DFT results

ordered Mg₀.₇₅Cd₀.₂₅In₂S₄ in P2/m, no. 10 | r2SCAN+rVV10 | atomic volume: 22.2 Å³/atom
NdCo2Si2 in I4/mmm | r²SCAN | density: 6.91 g/cm3 | energy above the convex hull of competing phases: -84 meV/atom | DOS at E_F: 0.47 per eV per atom
Ba11As4Se5 in P1 | r²SCAN | density: 5.05 g/cm3 | atomization energy per atom: 4.14 eV per atom
ordered Sn₀.₂₅Ge₀.₇₅O₂ in P4̄2₁m, no. 113 | an optimally tuned hybrid with spin-orbit coupling | calculated energy gap: 4.08 eV
NaTaN₂ in R3̄m, no. 166 | the RPA on formation and cohesion (on r2SCAN's orbitals) | RPA energy of formation ΔE_f: -0.99 eV per atom | E_coh (RPA): 5.65 eV per atom
Zr₄CoNi₃Ge₄ in P4̄3m, no. 215 | r²SCAN | bulk modulus K: 147 GPa
NiMnO2 in R-3m | r²SCAN | density: 6.18 g/cm3 | energy above the convex hull of competing phases: 74 meV/atom | atomization energy per atom: 4.93 eV per atom
RbCu₂TaTe₄ in Ama2, no. 40 | r2SCAN+rVV10 | G-modulus: 9 GPa | Young's modulus of elasticity: 25 GPa